We ran HSE06@PBE on In2AlP2As (P3m1) and found that its theoretical band-gap energy is 1.50 eV.